DFT results

According to transition-state theory on r2SCAN+rVV10 (no better than guessing on published processes), the initial uptake of trichloro(cyclopentadienyl)hafnium after the inhibitor acetylacetone (enol) (100 Pa; a layer with a one-molecule gap in each cell wherever it stays) on W(110) (clean) vs. a-SiO2 (4.1 OH nm⁻²) (10 Pa precursor partial pressure) (remark: this method missed its lab check on sticking probabilities; first steps on ideal surfaces, not a film's selectivity; one patch of a glass that a learned potential made; the slab has a lower form; this approach missed its lab check on selectivity; uptake on SiO2 may be too low; uptake on W(110) may be too high) has a log10 of the uptake rate on W(110) over that on SiO2 (150 °C) of 1.2, a log10 of the uptake rate on W(110) over that on SiO2 (250 °C) of 2.2 and a log10 of the uptake rate on W(110) over that on SiO2 (350 °C) of 2.8.